Simulation summary

r2SCAN on HSE06 geometries run on tetragonal TiSrO3 (I4/mcm, No. 140), (Al_Ti + Va_O) complex, q = +2, S = 1/2, O site (4 Sr + 2 Ti neighbors, mean distance 2.49 Å), point group ~C1 (remark: some of the distortion may be the host's own) finished: total aluminum spin population = -0.01 electrons, total oxygen spin population = 1.05 electrons, total strontium spin population = -0.01 electrons, total titanium spin population = -0.02 electrons
HISS run on Si monovacancy near the interface between SiO2 and Si(111), 0.7 Å into the Si from interface 2, at a site bonded to 1 O + 3 Si (remark: one site in one model; one charge is only metastable; the same calculation in HSE06 missed its lab check) finished: energy of the -1/-2 charge transition level above the valence-band maximum of silicon = 1.81 eV
r²SCAN run on cubic GaAs, (B_Ga + O_As) complex, Cs-symmetric defect, net charge +1 (remark: the structure may be metastable in r2SCAN) finished: bond length r(B–O) at the defect centre (64-site cell, one-point Brillouin-zone sampling) = 1.311 Å, total magnetic moment (spin contribution) = 0 μ_B
r²SCAN run on amorphous In-Zn-O with In:Zn = 1:3, Zn atom (bonded to 4 O at 1.93 to 2.06 Å), pristine, quenched model 5 (remark: such values missed their lab check; a learned potential made the glass) finished: ⁶⁷Zn quadrupolar coupling constant C_Q = 29.3 MHz, quadrupolar asymmetry parameter η_Q = 0.09
rev-vdW-DF2 run on amorphous SiO2 with a surface OH density of 4.1 nm⁻², band of the symmetric Si-O stretch of O bonded to two Si (mixed with the motion of the slab's own bonds; rock of CH2 bonded to C and Si; one mode per cell) at the reacting site before the step O-H* + O-Si(nPr)Cl2* → (O)2Si(nPr)Cl* + HCl (earlier: Si(nPr)Cl3 binds at O-H and loses Cl as HCl), 1.5 nm² surface cell (remark: not checked against measurements; one small patch, and a learned potential made the glass; less sure, as it couples to atoms that were held) finished: IR intensity per cell with the field normal to the surface = 18 km/mol
transition-state theory on r2SCAN+rVV10 run on otherwise unpassivated GaAs(110) surface, reaction H* + H* → H2(g) (recombinative desorption) at two bonded surface atoms (Ga-H and Sb-H), 1.35 nm² supercell (remark: this method missed its lab check on barriers) finished: log10[k(400 °C)/s⁻¹] = 5.5, log10[k(550 °C)/s⁻¹] = 6.9, log10[k(700 °C)/s⁻¹] = 7.8
r²SCAN run on polar orthorhombic HfO2 (Pca21, No. 29), (Sc_Hf + Ta_Hf) complex, lowest-energy configuration for each charge state (remark: the supercell may bias an open shell's anisotropy; not checked against measurements) finished: formation energy shift per percent of tensile biaxial (001) strain, q = +1, at E_F = E_V = 76 meV/%, strain derivative of the defect formation energy under uniaxial tension along [100], charge state +1, Fermi level at the VBM = 25 meV/%
rev-vdW-DF2//r2SCAN+rVV10 run on (01-12) surface of InF3, ligand transfer F* + AlCl(CH3)2 → CH3* + AlFCl(CH3), which hands CH3 to a top In atom (originally bonded to 6 F), 1.17 nm² supercell (remark: not checked against measurements) finished: energy of the lowest-energy bound state located relative to the separated reactants = -2.99 eV, reaction energy from the most strongly bound state found to the separated products = 2.41 eV
r2SCAN on r2SCAN+rVV10 geometries run on pristine β-Ga2O3(010), surface Ga atom (bonded to 5 O; 1.7 Å below the adsorbate-free surface's top heavy atom) beside reacted AlMe2Cl (split into CH3AlCl (on Ga and O) and CH3 (on Ga)), adsorbed at an areal density of 0.73/nm² (remark: the surface is metastable, as it has a lower form; other products may be lower) finished: Bader charge on Ga in the ground state = 1.94 e, Bader charge of Ga with the core hole (hole charge included) = 2.31 e
r2SCAN on r2SCAN+rVV10 geometries run on bare cubic TaN(100), distorted, C atom (in C12H30N4W; bonded to N and 3 C; one of 2 alike) of reacted W(NtBu)2(NMe2)2 (split into C10H24N3W (on N and Ta) and C2H6N (on Ta)), coverage 0.65 per nm² (remark: the thin slab distorts; the surface is metastable, as it has a lower form; other products may be lower) finished: Bader charge on C in the ground state = 0.42 e, difference between the highest and lowest initial-state C 1s shifts of like atoms = 0.06 eV
HSE06 run on wurtzite BeO (P63mc), F on O's site next to a vacancy of O, in its lowest form at each charge (remark: not checked against measurements) finished: relaxation volume of the defect with charge -1, electron chemical potential at the VBM = 4.4 Å3, Ω_rel for q = -1 with E_F at the conduction-band minimum = -3.6 Å3, formation energy shift per percent of tensile biaxial (001) strain, q = -1, at E_F = E_V = 45 meV/%, strain derivative of the defect formation energy for uniaxial stress along [100] (tensile strain positive), charge state -1, E_F at the VBM, minimum over defect orientations = 16 meV/%, strain coefficient of the formation energy (tension positive) for uniaxial loading along [100] with free lateral relaxation, most positive over orientations, charge -1, Fermi level at E_V = 18 meV/%
HISS run on substitutional La on the Si site near the Si(001) surface covered with Si4O5N2, 1.5 Å into the amorphous Si4O5N2 from interface 2, at a site bonded to 1 N + 3 O, Fermi level at the VBM of Si, against double hcp La and Si (remark: one site in one model; a hybrid's energy for a metal is a doubtful reference; not checked against measurements) finished: formation energy of the defect with charge q = +1 = 1.06 eV, formation energy of the defect with charge q = 0 = 0.85 eV, formation energy of the defect with charge q = -1 = 1.61 eV
ωB97M-V/SMD//B3LYP-D4 run on second transition state in the aqueous cleavage of the Si-H bond of Si-H at a corner of a ten-atom cage cut from silicon and capped with H, as on a (111) face (a cluster model of silicon) by NH2O⁻, 3 further explicit waters, etchant at 1 mol/L, associative path; at this point: Si-H breaks finished: Wiberg index of the scissile Si–H bond to the leaving group = 0.10, charge of the central Si in Knizia's intrinsic atomic orbital scheme = 0.50 e, intrinsic atomic orbital (IAO) charge of the departing hydrogen = -0.56 e
PBE0-D3(BJ)//ωB97X-D3(BJ) run on gaseous Co(OC6H5)Cp (remark: a ground state's spin is unsure) finished: doublet–quartet energy difference E(doublet) − E(quartet) = 32.5 kJ mol⁻¹
rev-vdW-DF2 run on reaction NH3* → NH2* + H* on Rh(211) precovered with 1.7 hfac per nm², 1.78 nm² cell, hfac: hexafluoroacetylacetonate (remark: this method missed its lab check on clean surfaces' barriers; the layer has a lower arrangement that the search missed; the search may have missed a lower arrangement of the layer; any barrier to entering the layer is left out) finished: apparent activation barrier, referenced to the gas-phase reactant = -0.48 eV
RPBE run on copper at the Σ5 (210)[001] symmetric tilt grain boundary in bcc tungsten, A = 0.90 nm² per solute (remark: only its sign in r2SCAN was checked against measurements) finished: Rice-Wang ΔW_sep per solute, most favorable free-surface site on either side of the fracture (< 0 embrittling) = -0.88 eV
HSE06 run on wurtzite ZnO (P63mc, No. 186), (Ag_Zn + Sn_Zn) complex, lowest-energy configuration for each charge state (remark: not checked against measurements) finished: P_min (q = +2, E_F at VBM), lowest principal value of the elastic dipole tensor P_ij (P > 0 for expansion) = 14.0 eV, second-largest principal value of the elastic dipole tensor P_ij at q = +2 with the Fermi level at the valence band edge (positive sign for expansion) = 17.3 eV, largest principal value of the elastic dipole tensor in charge state +2 with the Fermi level at the VBM (positive for lattice expansion) = 22.8 eV
binary-encounter-Bethe (BEB) theory on G0W0 levels//ωB97X-D3(BJ) run on gaseous SiHMeCl2, name: dichloro(methyl)silane (remark: not checked against measurements) finished: Maxwellian electron-impact ionization rate coefficient at T_e = 2 eV = 1.9e-16 m³/s, Maxwellian electron-impact ionization rate coefficient at T_e = 3 eV = 2.1e-15 m³/s, Maxwellian electron-impact ionization rate coefficient at T_e = 5 eV = 1.6e-14 m³/s, Maxwellian electron-impact ionization rate coefficient at T_e = 10 eV = 9e-14 m³/s
PBE0-D4//rev-vdW-DF2 run on sublimation In2(C4H7O3)2(Me)4(s) → In2(C4H7O3)2(Me)4(g) (C4H7O3 has SMILES COC(=O)C(C)[O-]), molecular crystal, space group P21 (remark: the same calculation in rev-vdW-DF2 missed its lab check on differences between like compounds) finished: static-lattice sublimation energy = 126.7 kJ mol⁻¹, enthalpy of sublimation at 298 K = 119.6 kJ mol⁻¹, D4 contribution to ΔE_sub (static) = 127.7 kJ mol⁻¹
r2SCAN on HSE06 geometries run on HfZrO4 (Pc), N on O's site next to Sr on Hf's site, polar orthorhombic phase, Hf and Zr in alternate (001) planes, charge +2, spin 1/2, on the O site with 2 Hf and 1 Zr at a mean 2.11 Å, about C1 symmetry finished: total hafnium spin population = 0.01 electrons, total nitrogen spin population = 0.55 electrons, total oxygen spin population = 0.41 electrons, total strontium spin population = 0.00 electrons, total zirconium spin population = 0.03 electrons
r2SCAN+rVV10//rev-vdW-DF2 run on reaction MoHCp(CO)3* → MoH(CO)3* + (Cp)* on Mo(110) precovered with 1.7 (Cp) per nm², supercell area of 1.75 nm² (remark: the same calculation in rev-vdW-DF2 missed its lab check on clean surfaces' barriers; only an estimate, as no saddle converged; the clean surface's value is doubtful) finished: E_TS(covered) − E_TS(clean), both relative to the gas phase = 0.22 eV
HSE06 on r2SCAN geometries run on amorphous In-Ga-Zn oxide (In:Ga:Zn = 5:1:6), In atom (bonded to 5 O and 1 H; to 5 O without the defect; 2.01 Å from the defect) at interstitial H (charge -1; as H on metal; nearest metals Zn at 1.6 Å, Zn at 1.9 Å, In at 2.0 Å, Zn at 2.2 Å and In at 3.4 Å) (remark: such values missed their lab check, which had only other elements; a learned potential made the glass; usually not the lowest form at this charge) finished: QCC C_Q for In-115 = 185 MHz
optB88-vdW//rev-vdW-DF2 run on reaction Ni(cyclo[C(CHCH3)CHCHCHCH])* → Ni* + cyclo[C(CHCH3)CHCHCHCH]* on Ni-terminated δ-Ni2Si(100) (axes b < a < c) precovered with 15.3 Si per nm², supercell area of 1.05 nm² (remark: the same calculation in rev-vdW-DF2 missed its lab check on clean surfaces' barriers; the saddle has no imaginary mode on a rigid slab; DFT didn't follow the whole path; the saddle is mainly another motion than the bond's breaking) finished: activation energy (E_a) relative to the adsorbed reactant state = 0.84 eV, activation energy of the reverse reaction from the separately adsorbed products = 0.61 eV
r2SCAN molecular dynamics run on bare Si0.5Ge0.5(100), with buckled dimers (p(2×2)), one impact of a neutral 5 eV H atom, incident along the normal, on a line that passes 0.80 Å from Ge at the top and 1.81 Å from Ge 1.5 Å below the top, slab at 0 K (remark: not checked against measurements; one trajectory, not a mean) finished: polar exit angle θ_f of scattered H, measured from the normal = 67 °, angular deflection of the scattered hydrogen from its initial direction = 113 °